r²SCAN run on orthorhombic Ca2Pd2Bi (space group Fdd2, orthorhombic), (151)-oriented surface finished: specific surface energy = 0.71 J m⁻²
r2SCAN linear response run on trigonal MnCo3Ge2 (space group P-3m1, trigonal), transition: Curie finished: mean-field TC from linear-response exchange parameters = 1271 K, linear-response Curie–Weiss temperature ΘCW = 1041 K, magnon bandwidth from linear-response theory = 618 meV, spin-wave stiffness D from linear response = 479 meV Å²
HSE06 with spin-orbit coupling where it matters, at 300 K run on tetragonal AgGaSnS4 (space group I-4, tetragonal) finished: HSE06 density-of-states hole mass mdh = 9.69 m_0
r2SCAN+rVV10 run on NiRh2Se4 (space group C2/m) finished: largest atomic magnetic moment = 0.99 Bohr magnetons, μ_0M_s = 0.00 T, absolute spin polarisation at the Fermi level = 0.00 %, energy of the lowest non-ferromagnetic order relative to the ferromagnetic state = -39 meV per magnetic atom
r²SCAN run on cubic TiPtZn2 (space group Fm-3m, cubic) finished: total magnetic moment per atom = 0.00 Bohr magnetons per atom
perturbation theory (r2SCAN) run on MgHgSe2 (space group I-42d), temperature: 300, bands: hse06, carriers: holes, doping: 19 finished: high-frequency dielectric constant used as input to AMSET = 6.5
vdW-DF3-opt2 run on monoclinic Sc2GeTe4 (space group C2/m, monoclinic) finished: ΔEf = -0.88 eV/atom
r²SCAN run on cubic ordered InSb0.125As0.875 (space group F-43m, cubic) finished: bulk elastic modulus = 55 GPa
rev-vdW-DF2 run on rhombohedral Pb4Sb3 (space group R-3m, rhombohedral) (remark: with spin-orbit coupling) finished: decomposition energy ΔEd (compound minus competing phases) = 63 meV atom⁻¹
HSE06 run on orthorhombic La6BO6N3 (space group Cmc2_1, orthorhombic) finished: calculated band gap = 2.02 eV
r²SCAN run on cubic RuTeSe (space group P2_13, cubic) finished: bulk elastic modulus = 131 GPa
r²SCAN run on tetragonal LaCo2B2 (space group I4/mmm, tetragonal) finished: bulk elastic modulus = 144 GPa
r²SCAN run on cubic Pu3Al (space group Pm-3m, cubic) finished: shear modulus of elasticity = 40 GPa, Young's modulus = 97 GPa
r²SCAN run on hexagonal DyFe4Be (space group P6/mmm, hexagonal), (11-23)-oriented surface finished: specific surface energy = 2.11 J m⁻²
r2SCAN+rVV10 run on orthorhombic K3AuSn4 (space group Pmmn, orthorhombic), (110)-oriented surface finished: specific surface energy = 0.29 J m⁻²
r²SCAN run on tetragonal Sn2GeO6 (space group P4_2/mnm, tetragonal) finished: total magnetic moment per atom = 0.00 Bohr magnetons per atom